Calculated properties

## HfB2 in P6/mmm, #191, on the lattice of TiB2
DFT (PBE) results
DOS near EF (about ±0.2 eV): 0.093 states/eV per atom
G_VRH: 351.6 GPa
Hill-averaged Young's modulus: 832.6 GPa
elastic constant C11: 884.2 GPa
elastic constant C12: 151.5 GPa
elastic constant C13: 284.5 GPa
experiment: unstrained HfB2 (AlB2 type, P6/mmm): Young's modulus = 500 GPa; unstrained HfB2 (P6/mmm): shear modulus = 223 GPa (ceramic)

## Ba2Ag2CSe in P-6m2, #187
DFT (PBEsol) results
remark: doubtful
DOS near EF (about ±0.2 eV): 0.096 states/eV per atom

## TiTaRu2 in P4/mmm
DFT-LDA results
DOS near EF (about ±0.2 eV): 0.785 states/eV per atom
Fermi-surface average of vF: 3.456 10⁵ m/s

## MnRh3B2C2 in P-6m2, #187, +1.2% uniaxial strain along [0001]
DFT (PBE) results
DOS near EF (about ±0.2 eV): 0.285 states/eV per atom

## HfTa2NbC4 in Cmmm, #65, +3% uniaxial strain along [100], other dimensions held
DFT (PBE) results
DOS near EF (about ±0.2 eV): 0.311 states/eV per atom
total energy per atom referenced to zero strain: 16.59 meV atom⁻¹
tension-positive uniaxial stress: 15.01 GPa

## HfMoN2 in P-6m2
DFT (PBEsol) results
DOS near EF (about ±0.2 eV): 0.614 states/eV per atom

## YNi2B2C in I4/mmm, +2% biaxial strain in the (001) plane
DFT (PBEsol) results
DOS near EF (about ±0.2 eV): 0.440 states/eV per atom

## TiMoC in P3m1, #156
TPSS results
DOS near EF (about ±0.2 eV): 0.575 states/eV per atom
Fermi-surface average of vF: 2.072 10⁵ m/s

## Hf3Bi in P63/mmc, #194, on the lattice of Ti3Bi
DFT (r2SCAN) results
DOS near EF (about ±0.2 eV): 0.944 states/eV per atom

## CuSn4 in Ccce, #68, -1% biaxial strain in the (001) plane
RPBE results
remark: doubtful
DOS near EF (about ±0.2 eV): 0.442 states/eV per atom

## L12 ScPt3
AM05 results
DOS near EF (about ±0.2 eV): 0.669 states/eV per atom
G_VRH: 110.9 GPa
Hill-averaged Young's modulus: 286.1 GPa
elastic constant C11: 335.2 GPa
elastic constant C12: 173.5 GPa
elastic constant C44: 137.0 GPa

## Fe2PtNi in Cmmm, #65, -3% biaxial strain in the (010) plane, other dimensions held
DFT (PBEsol) results
DOS near EF (about ±0.2 eV): 0.661 states/eV per atom
spin polarization P close to the Fermi level: -21.71 %
largest on-site spin moment: 2.566 Bohr magnetons
total energy per atom referenced to zero strain: 40.32 meV atom⁻¹
direction-averaged in-plane stress σip (positive for tension): -18.22 GPa